According to r2SCAN on r2SCAN+rVV10 geometries, a surface Al atom (bonded to 3 O, and to Cl of the adsorbate; 0.2 Å below the adsorbate-free surface's top heavy atom) beside intact adsorbed AlCl3 on clean amorphous Al2O3 surface (coverage 0.90 per nm²) (remark: one small patch, and a learned potential made the glass; partly dissociated, with a bond stretched by over 18%; a bond of the surface opens) has a Bader charge of Al (ground state) of 2.46 e and a Bader charge of Al (with the core hole, counting its charge) of 2.86 e. According to B3LYP-D4/C-PCM with no outer waters, La(SO4)2(H2O)7⁻ (aq) (capped square antiprismatic, singlet, ligand bound by 2 sulfuryl O; ligand, in any protonation state: sulfate) has a shortest bond length from La to the ligand's sulfuryl O of 2.528 Å, a longest bond length from La to the ligand's sulfuryl O of 2.553 Å, a shortest bond length from La to water of 2.647 Å and a longest bond length from La to water of 2.699 Å. According to PBEsol on r2SCAN geometries, vacancy-assisted osmium migration in Ni2Al3 (P-3m1) (on Al's site, paired with a vacancy of Al) (remark: not checked against measurements; the host rearranges differently round the pair and the lone vacancy; in the lowest pair an atom of Ni has filled the Al vacancy and left its own site empty) has a solute-vacancy binding energy (positive if they attract) of 0.41 eV. According to harmonic transition-state theory on optB88-vdW//rev-vdW-DF2, acac ligand detachment from Ru(acac)3* to give Ru(acac)2* + acac* on Ru(10-15) with O preadsorbed at 5.9 × 10¹⁴ atoms/cm² (1.69 nm² cell, acac: acetylacetonate) (remark: the same calculation in rev-vdW-DF2 missed its lab check on clean surfaces' barriers; the layer rearranges into a higher form than its reference, and a lower one may exist; the search may have missed a lower arrangement of the layer; may be too fast, as any rise to the separated fragments isn't counted) has a log10 of the forward rate constant in s⁻¹ (200 °C) of 6.2, a log10 of the forward rate constant in s⁻¹ (300 °C) of 7.5, a log10 of the forward rate constant in s⁻¹ (400 °C) of 8.3 and a log10 of the reaction probability per collision from the gas (300 °C, if the layer doesn't block it) of 0.0. At the r2SCAN level, an Ir atom inserted into amorphous Na2Si2O5 (charge 0, mean over cells) (remark: a learned potential made the glass) shows a Bader charge of Ir (at the start of migration) of -0.17 e, a net spin moment (at the start of migration) of 1 μB, a distance from Ir to its nearest atom (at the start of migration) of 1.96 Å and a strain energy of the glass (at the start of migration) of 5.21 eV. At the r2SCAN ΔSCF on r2SCAN+rVV10 geometries level, an O atom (bonded to C and Hf, and to Ti of the surface; one of 3 alike) of intact adsorbed Hf(OMe)4 on hydroxylated anatase TiO2(001), with 4.7 terminal OH per nm² (coverage 0.78 per nm²) (remark: its lab check passed, but had no case like this; the real surface's full reconstruction is left out) shows a core-level O 1s binding energy (from the vacuum level of the adsorbate-free surface, calibrated to one measured line) of 537.22 eV, a core-level O 1s binding-energy shift (relative to the substrate's own line) of 1.57 eV, an initial-state part of the O 1s shift (relative to the substrate's own line) of 0.46 eV and a final-state (screening) part of the O 1s shift (relative to the substrate's own line) of 1.11 eV. At the rev-vdW-DF2 level, the band of the N-C stretch of CH3 bonded to N (mixed with the N-C stretch of CH2 bonded to C and N; one mode per cell) at the reacting site after the step O-H* + (O)2Hf(NEtMe)2* → (O)3Hf(NEtMe)* + HNEtMe (earlier: Hf(NEtMe)4 binds at O-H and loses NEtMe as HNEtMe, then the grafted group loses NEtMe as HNEtMe to another O-H) on amorphous SiO2 surface model (OH coverage = 4.1 nm⁻²) (1.5 nm² cell) (remark: one small patch, and a learned potential made the glass; the product may have lower forms) shows a mean length of the stretching bonds of 1.458 Å. At the RPBE//rev-vdW-DF2 level, SiH3CH3* → CH3* + SiH3* on C54-TiSi2(111) (Si-terminated) with 3.7 N(CH3)2/nm² preadsorbed (1.36 nm² cell) (remark: not checked against measurements) shows a reaction energy (each species adsorbed separately) of 1.17 eV. According to DLPNO-CCSD(T)/CBS//B3LYP-D4 plus ωB97M-V/SMD solvation, Si–H oxidation in SiH(SiH3)2–H (Si cluster model) by H2O2(aq) (no further explicit waters, etchant at 1 mol/L, one-step oxidation) (remark: this method missed its lab check; another saddle is lower in this method) has a Gibbs energy barrier at 25 °C (largest rise from the reactants or any minimum reached first) of 178.3 kJ/mol and a log10 of the Eyring rate per bond in s⁻¹ (25 °C, 1 mol/L of etchant) of -18.4. At the r2SCAN+rVV10 in VASP level, one Pt adatom on strained Cu(100) (εxx = εyy = +3%) (remark: not checked against measurements) shows a hopping diffusion barrier in the easiest direction of 1.112 eV. According to r2SCAN, a freestanding [001]-oriented nanowire, 0.84 nm in diameter, of RhSi (Pnma) (26 atoms per repeat, as Rh13Si13, 300 K, current along the wire) (remark: not checked against measurements; partly reconstructed from the ideal cut) has a ballistic conductance of 4.19 G₀, a ballistic conductance per cross-sectional area of 0.583 ×10¹⁵ S/m², a ratio to the bulk's ballistic conductance per area of 2.44 and a ratio to the bulk's conductivity (at the same constant relaxation time) of 1.88. According to HSE06 on r2SCAN geometries, an O atom (neighbours Zn at 1.94 Å (which has 3 O), Zn at 1.97 Å (4 O), Zn at 1.99 Å (3 O), Zn at 2.03 Å (4 O); 2.61 Å from the defect) at an O vacancy (charge 0; the missing O was bonded to 2 In and 2 Zn; nearest metals In at 1.7 Å, Zn at 1.7 Å, In at 2.4 Å, Zn at 2.7 Å and Zn at 3.1 Å) in amorphous In-Ga-Zn-O (In:Ga:Zn = 5:1:6) (remark: such values missed their lab check; a learned potential made the glass) has a quadrupole coupling C_Q of ¹⁷O of -2.25 MHz and a field-gradient asymmetry η of 0.70. According to DD-r2SCAN, the complex formed by a vacant gallium site and a sulfur-for-nitrogen substitution (Va_Ga–S_N) in GaN (net spin 1 μB at charge -1 and 0 μB at charge -2) (remark: such barriers missed their lab check, and real ones can be far lower) has a classical capture barrier from the configuration-coordinate curves (electron capture at charge -1) of 0.25 eV, a Marcus capture barrier (electron capture at charge -1) of 0.29 eV and a Marcus capture barrier (hole capture at charge -2) of 0.93 eV. At the r2SCAN+rVV10 level, the etch step *WF5 + *F → WF6(g) (the W is an adatom, and takes F from the terrace) on W(110) with 0.9×10¹⁴ F/cm² on its terrace (1.13 nm² cell) (remark: not checked against measurements; a higher saddle may lie on the way; its electronic state is in doubt; the initial surface has a lower form; the path was followed in a higher electronic state; the saddle may be that of another motion) shows an activation barrier of 1.99 eV. At the HSE06 level, the complex formed by a scandium-for-silicon substitution and a magnesium-for-silicon substitution (Sc_Si–Mg_Si) in 4H-SiC (P63mc) (4H polytype, charge +1, spin 2, on the hexagonal site of Si and the quasi-cubic site of Si, about Cs symmetry, nucleus: Sc with 5 C at 2.09 to 2.87 Å, part of the defect, 2.16 Å from the atom with the most spin) (remark: not checked against measurements; the ground state is unsure; the sign means little, as η is near 1) shows a quadrupole coupling eQVzz/h of ⁴⁵Sc of 17.6 MHz and a field-gradient asymmetry η of 0.93. At the DD-RSH-CAM level, the ruthenium interstitial (Ru_i) in WO3 (P21/c) (remark: a lower state may be missing; a less sure level; may be too shallow; less sure for a partly filled d or f shell; this method missed its lab check) shows a transition level above valence band (+2/+1) of 3.46 eV and a transition level below conduction band (+2/+1) of 0.40 eV.